Q: What does HSE06 give for Ca2GeSiN4 (I-4)?
A: The energy of formation is -0.97 eV per atom.

Task: estimate the r2SCAN+rVV10 result for KH$_3$PO$_4$Cl (P3, trigonal).
Answer: energy of formation -1.75 eV per atom